First-principles data

FrLi2As (Pmmn), (010) surface, 14.1 Å film by BLYP -> specific surface energy 0.19 J m⁻²
chalcopyrite cadmium silicon arsenide by hybrid DFT (HSE06) -> C44 48.50 GPa, Poisson's ratio (Hill) 0.280, polycrystalline longitudinal sound velocity 4.833 km/s, S-wave velocity of the polycrystalline material 2.671 km/s, θ_D from the mean sound velocity 307.5 K
monoclinic Al2In2N7OSc4 (Cm, #8), middle pair by vdW-DF-cx (remark: doubtful: it includes the strain energy of another functional's geometry) -> defect pairing energy (negative when pairing is favourable) 0.342 eV
hexagonal CrPt3 intermetallic (P6_3/mmc, #194) by DFT (r2SCAN) -> density 17.71 g/cm³, average nearest-neighbor distance ⟨d_NN⟩ 2.733 angstrom, lattice parameter a 5.472 angstrom, c-axis lattice parameter 4.606 angstrom, average distance from Cr to its 12 nearest neighbors 2.764 angstrom
rhombohedral KCd2Zn2As3 (potassium cadmium zinc arsenide) (R-3m, #166), (11-20) facet, 6.3 Å thick film by DFT (r2SCAN) -> E_vac − E_CBM 3.60 eV
tetragonal Ba2Bi5Ge (I4mm, #107), neutral Bi vacancy (12-fold site), pure-element reservoirs, 32-atom supercell by AM05 -> formation energy E_f 0.56 eV
orthorhombic MoRu6Al5 intermetallic (Immm, #71) by DFT (LDA) -> density of electronic states g(E) within roughly 0.4 eV on either side of the Fermi level 0.552 states/eV per atom
Sr3SSe2 (Immm), neutral Se vacancy, 30-atom cell, from the pure elements by DFT (PBEsol) -> formation energy E_f 4.55 eV
tetragonal V4GaGe (vanadium gallium germanide) (P4/mmm, #123) by DFT (r2SCAN) -> density of electronic states g(E) within roughly 0.4 eV on either side of the Fermi level 0.722 states/eV per atom
hexagonal Zr3Ti3Sn2Si (zirconium titanium tin silicide) (P-62m, #189), Mo atom occupying a Zr lattice site, on 1 of 9 sublattice sites by DFT (PBEsol) -> ΔE_sub 1.44 eV
tetragonal Nb4NiPt3Si8 (niobium nickel platinum silicide) (I-42m, #121) by DFT (PBEsol) -> average volume per atom 14.7 A^3/atom
ScHf2Cu9 (C2/m), Pd substituting for Cu (site 3 of 3), 1 in 27 by DFT (r2SCAN) -> lattice parameter a 8.560 angstrom, b lattice parameter 4.894 angstrom, c-axis lattice parameter 8.601 angstrom, ⟨d⟩ from the doped site to its 7 NNs 2.545 angstrom, relative change in mean atomic volume 0.745 %
tetragonal MgZr intermetallic (P4/nmm, #129), (100) facet, 9.2 Å thick film by EAM (force field) -> specific surface energy 1.18 J m⁻²
Ba3Fe2BiO9 (P-3m1), neutral Ba vacancy (site 1 of 2), 30-atom cell, from the pure elements by DFT (r2SCAN) -> formation energy E_f 9.39 eV
Pb7SnS6Se2 (P-1), neutral O interstitial, 32-atom cell, from the pure elements by SevenNet-l3i5 (machine-learned potential) -> formation energy E_f -0.30 eV
triclinic In5Al2As7 (indium aluminum arsenide) (P1, #1), Fe atom occupying an Al lattice site (site 2 of 2), on 1 of 4 sublattice sites by DFT (PBEsol) (remark: doubtful: the moment doesn't fit the electron count, so bands are partly filled on this k-mesh) -> total spin moment m_s of the cell 4.111 μB, maximum site-projected spin moment 3.024 μB